Calculated properties

We ran r2SCAN+rVV10 on rescaled r2SCAN geometries on the argon interstitial (Arᵢ) in ditantalum nitride (Ta₂N) (P3̄1m) (under 1 bar of Ar, if no compound forms) (remark: not checked against measurements; the lowest interstitial has a host atom off its site, which may take a high barrier to reach; in the undisturbed crystal it would dissolve less, bind to vacancies more strongly and perhaps move faster) and found that its base-10 logarithm of the solid solubility of argon at 100 °C in atoms per matrix atom is -164.9, its base-10 logarithm of the solid solubility of argon at 400 °C in atoms per matrix atom is -94.6 and its base-10 logarithm of the solid solubility of argon at 800 °C in atoms per matrix atom is -61.9.
We ran r2SCAN+rVV10 on rescaled r2SCAN geometries on the argon interstitial (Arᵢ) in titanium disilicide (TiSi₂) (Fddd) (Ar takes a site of Si and pushes that atom out, under 1 bar of Ar, if no compound forms) (remark: not checked against measurements; the small cell strains the interstitial, raising its energy) and found that its base-10 logarithm of the solid solubility of argon at 100 °C in atoms per matrix atom is -120.1, its base-10 logarithm of the solid solubility of argon at 400 °C in atoms per matrix atom is -69.6 and its base-10 logarithm of the solid solubility of argon at 800 °C in atoms per matrix atom is -46.1.
We ran RPBE on rescaled r2SCAN geometries on the argon interstitial (Arᵢ) in hafnium nitride (HfN) (Fm3̄m) (Ar takes a site of N and pushes that atom out, under 1 bar of Ar, if no compound forms) (remark: not checked against measurements; the small cell strains the interstitial, raising its energy) and found that its base-10 logarithm of the solid solubility of argon at 100 °C in atoms per matrix atom is -191.6, its base-10 logarithm of the solid solubility of argon at 400 °C in atoms per matrix atom is -109.2 and its base-10 logarithm of the solid solubility of argon at 800 °C in atoms per matrix atom is -71.0.
When the argon interstitial (Arᵢ) in tungsten carbide (WC) (P6̄m2) (Ar takes a site of C and pushes that atom out, under 1 bar of Ar, if no compound forms) is calculated with RPBE on rescaled r2SCAN geometries (remark: not checked against measurements; the small cell strains the interstitial, raising its energy), the base-10 logarithm of the solid solubility of argon at 100 °C in atoms per matrix atom is -231.5, the base-10 logarithm of the solid solubility of argon at 400 °C in atoms per matrix atom is -131.4 and the base-10 logarithm of the solid solubility of argon at 800 °C in atoms per matrix atom is -84.9.